DFT results

Measurements on unstrained ZrO2 (tetragonal, P42/nmc) find a band gap of 5.8 eV. ZrO2 (P4_2/nmc, No. 137) (ε_biax = -1.5% in the (001) plane) was studied in RPBE, where its computed band gap equals 4.25 eV.
Experimentally, Sn3N4 (Fd-3m) has a density of 7.42 g/cm³ (γ, spinel) and a = 9.037 Å (γ, spinel). Within GGA-PBEsol, spinel Sn3N4 is found to have a D_calc of 7.406 g/cm^3, an average nearest-neighbor distance ⟨d_NN⟩ of 2.122 Å, a length of lattice vector a of 9.042 Å and a shortest distance between tin and a neighbouring atom of 2.098 Å.
Within EAM (force field), AgCo (P-6m2, No. 187) ([1-100] axis strained by -3.6%, remaining dimensions unchanged) is found to have a strain-induced change in total energy of 13.89 meV/atom and a σ_uniaxial (tensile > 0) of -8.925 GPa.
Within GGA-PBE, InGdLi2 (Fm-3m, No. 225) is found to have a largest atomic spin magnetic moment of 6.825 μB.
In the lab, unstrained HfO2 (phase not stated) shows a smallest direct gap of 5.9 eV. Within GW (G₀W₀@PBE), tetragonal HfO2 (ε_biax = +1.6% in the (001) plane) is found to have a computed direct gap E_g,dir of 6.148 eV.
Y2In3N5 (I4/mmm) was studied in GGA-PBEsol, where its D_calc equals 7.387 g/cm^3, its average nearest-neighbor distance ⟨d_NN⟩ equals 2.296 Å, its length of lattice vector a equals 3.381 Å, its lattice parameter c equals 23.29 Å and its ⟨d_NN⟩ (In site, 6-fold coordination) equals 2.359 Å.
Within GGA-PBE, ZnMgO2 (P3m1, No. 156) (remark: doubtful: it includes the strain energy of another functional's geometry) is found to have a ΔH_f of -2.01 eV atom⁻¹.
In the lab, InAs (F-43m) shows a shear modulus of 28 GPa and a Young's modulus of 76 GPa (polycrystal). Within PET-MAD-S 1.6 (machine-learned potential), wurtzite InAs (P63mc) is found to have a Hill shear modulus of 26.84 GPa, an E_VRH of 69.48 GPa, a single-crystal elastic constant C11 of 94.24 GPa, a single-crystal elastic constant C12 of 41.72 GPa, a single-crystal elastic constant C13 of 30.85 GPa and a single-crystal elastic constant C33 of 111.7 GPa.